Calculated properties

Ca(100) on a MgGeP$_{2}$(110) substrate by r²SCAN+rVV10 -> shortest distance across 2.80 Å, interface dipole -1.19 eV